DFT results

When CaZn$_2$N$_2$ (P$\bar{3}$m1, #164) is calculated with DD-RSH-CAM with spin-orbit coupling, the offset of the lowest direct gap above the band gap calculated with DD-RSH-CAM is 0.00 eV.